## RuAl [Pm-3m], free-standing 0.78 nm thick (111) film, 9 atomic layers, both faces Al-terminated, with 6.5 Cl atoms/nm² adsorbed in an ordered layer on the top face
RPBE on rescaled r2SCAN geometries results
remark: this method missed its lab check on elements' work functions
electron work function W, mean of the top and bottom sides: 4.73 eV

## self-adatom on the (110) surface of face-centered cubic copper, ideal, unreconstructed surface
DFT-PBEsol results
remark: the same calculation in r2SCAN missed its lab check
energy barrier to migration parallel to [-110]: 0.32 eV
activation energy Q for diffusion in the [-110] direction, including formation and migration: 0.73 eV
barrier height for migration crosswise to [-110]: 0.37 eV
E<sub>a</sub> (E<sub>f</sub> + E<sub>m</sub>) for diffusion across [-110]: 0.78 eV

## O-site F dopant in amorphous InGaZnO (In/Ga/Zn = 2/3/1), site: O, original neighbors: Ga 1.88 Å, Ga 2.02 Å, Zn 2.12 Å, In 2.22 Å, Fermi level: CBM, reference states: ½F<sub>2</sub> and ½O<sub>2</sub>
DFT-r2SCAN results
remark: a learned potential made the glass; not checked against measurements; one site in one model; in a larger cell the conduction band may take its electrons
defect formation energy E^f[X^q] for q = -1: 1.35 eV

## the reaction Al(CH3CH(CH2)CH3)3Cl* → Al(CH3CH(CH2)CH3)2Cl* + CH3CH(CH2)CH3* on Al/Sc-terminated Al3Sc(111)
rev-vdW-DF2 results
remark: this method puts whole depositions too far uphill
energy change of the surface reaction, each species adsorbed on its own: -0.77 eV

## Rh (rhodium) [Fm-3m], freestanding 0.76 nm thick membrane with (100) surface orientation, made, 4 ML thick
DFT-r2SCAN results
remark: magnetic here, unlike the bulk, perhaps spuriously
relaxed interlayer spacing d_1,2 (layers numbered from the top): 1.836 Å
relaxed interlayer spacing d_2,3 (layers numbered from the top): 1.919 Å
relaxed interlayer spacing d_3,4 (layers numbered from the top): 1.836 Å

## reaction Ti(N(CH3)2)* → Ti* + N(CH3)2* on Al-terminated γ-TiAl(110)
r2SCAN+rVV10//rev-vdW-DF2 results
remark: this method puts whole depositions too far uphill; the energy of spin polarization is rev-vdW-DF2's; the slab's lower magnetic state isn't used
energy change of the surface reaction, each species adsorbed on its own: 0.71 eV

## clean monoclinic ZrO<sub>2</sub>(-111) surface, etch step HBr(g) → Br (on 1 Zr) + H (on 1 O) (HBr splitting its H-Br bond, starting over Zr and O), 1.33 nm² surface cell
r2SCAN+rVV10 results
remark: not checked against measurements; no saddle was found
activation energy from the initial state: 0.00 eV

## I in place of one Si atom in the top plane of the Si-terminated TaSi2(10-12) surface, I relaxes off the site
BEEF-vdW on rescaled rev-vdW-DF2 geometries results
remark: the same calculation in rev-vdW-DF2 missed its lab check on pure metals
formation energy of substitutional I on the Si site relative to HI(g) − 1/2 H<sub>2</sub>(g) and Si(s): -0.94 eV
E<sub>seg</sub> (vs. equivalent site 4.2 Å deep, negative when this site is preferred): -4.97 eV